Q: What does r2SCAN give for Eu₂AsI (R3̄m)?
A: The ρ is 6.30 g/cm³, the formation energy with respect to competing phases is -50 meV/atom, the cohesive energy per atom is 3.79 eV per atom and the total density of states (TDOS) at EF is 0.29 per eV per atom.

Task: estimate the HSEsol result for Rb₂InH₃ (P3̄m1).
Answer: net magnetization 0.00 μ_B/atom

Task: estimate the r2SCAN result for HoAgSe₂ (P4̄2₁m) (remark: 4f moments left out).
Answer: net magnetization 0.00 μ_B/atom

Task: estimate the derived from G0W0 with the Bethe-Salpeter equation (from r2SCAN) result for potassium metavanadate (P2₁).
Answer: calculated absolute offset of the optical energy gap from 3.9 eV 0.64 eV

Q: What does r2SCAN give for Cu₂CdO₄ (Fd3̄m)?
A: The ΔHf is -0.78 eV per atom.

Task: estimate the r2SCAN result for Lu₃NiCu₂Al₃ (P6̄2m).
Answer: average volume per atom 17.6 Å³/atom

Q: What does r2SCAN give for Ac₂MgS₄ (I4̄2d)?
A: The average volume per atom is 25.3 Å³/atom.

Task: estimate the PBEsol+DMFT at 600 K with a fixed double counting result for YCr₄P₂ (P4₂/mnm) (double counting: fixed, kelvin: 600).
Answer: magnetic-ion character at the poorer band edge in DMFT, set to 0 if gapless or if a wide band determines the gap 0.0 %

Task: estimate the r2SCAN result for the (001) surface of MgZn₂AlN₃ (P2/m) (against: water).
Answer: ionisation energy I at the semilocal level 3.59 eV and semilocal electron affinity χ = E_vac − EC 2.62 eV

Task: estimate the r2SCAN+U result for FePdF₅ (C2/c).
Answer: ΔHf -2.07 eV per atom

Q: What does r2SCAN give for Sr2Mg3H10 (C2/m)?
A: The calculated bandgap is 3.44 eV.

Task: estimate the r2SCAN+U+rVV10 result for TlVBr₃ (P6₃/mmc).
Answer: calculated minimum vertical gap between the valence and conduction bands 2.63 eV

Q: What does r2SCAN+U give for NiMnTi₂O₆ (P1)?
A: The ρ is 4.81 g/cm³ and the formation energy with respect to competing phases is 42 meV/atom.

Task: estimate the DD-r2SCANH result for LiAlC (Pnma).
Answer: calculated bandgap 2.03 eV

Task: estimate the G0W0 from r2SCAN result for cesium selenate (Pnma).
Answer: lowest direct Eg^QP (G0W0 from r2SCAN) 7.62 eV and minimum direct gap minus fundamental gap from G0W0 on top of r2SCAN 0.00 eV

Q: What does r2SCAN give for EuAu₅ (P6/mmm)?
A: The incompressibility is 109 GPa.